Within DFT-LDA, hafnium(IV) silicate [I4₁md, #109] (fixed GeSiO₄ cell) is found to have an average nearest-neighbor distance of 1.718 Å and an average distance from the Hf site to its 6 nearest neighbors of 1.941 Å.
Within DFT (PBEsol), HfWO4 [P4/mmm] (+3% biaxial strain in the (110) plane, other dimensions held) is found to have an average nearest-neighbor distance of 2.168 Å, a smallest first-neighbour distance of tungsten of 2.159 Å and a maximum first-shell bond length around tungsten of 2.159 Å.
Within DFT (PBEsol), Co₂GeSi [P2₁, #4] ([001], [010] shear strain component = +3%) is found to have an average nearest-neighbor distance of 2.317 Å, a smallest first-neighbour distance of silicon of 2.287 Å and a maximum first-shell bond length around silicon of 2.839 Å.
Within DFT (PBE), dizirconium silicide [I4/mcm, #140] (fixed Zr₂Ga cell) is found to have an average nearest-neighbor distance of 2.821 Å and an average distance from the Si site to its 10 nearest neighbors of 2.841 Å.
Within DFT (PBEsol), Be₄PbSSe₄ [Imm2, #44] (fixed CdBe₄SSe₄ cell) is found to have an average nearest-neighbor distance of 2.219 Å and an average distance from the Pb site to its 4 nearest neighbors of 2.782 Å.
Within DFT (PBE), Cd₂SeTe [R3m, #160] (biaxially strained by +2.4% in the (0001) plane, cell otherwise fixed) is found to have an average nearest-neighbor distance of 2.767 Å, a smallest first-neighbour distance of cadmium of 2.705 Å and a maximum first-shell bond length around cadmium of 2.891 Å.
NbTaP₂ [Imm2, #44] (ε = +4.5% along [010], all other strain components zero) was studied in r2SCAN meta-GGA, where its average nearest-neighbor distance equals 2.562 Å, its smallest first-neighbour distance of phosphorus equals 2.550 Å and its maximum first-shell bond length around phosphorus equals 2.588 Å.
Within DFT (PBEsol), sodium orthothioborate [C2/c, #15] ([001], [010] shear strain component = +4.5%) is found to have an average nearest-neighbor distance of 2.241 Å, a smallest first-neighbour distance of sulfur of 1.830 Å and a maximum first-shell bond length around sulfur of 1.853 Å.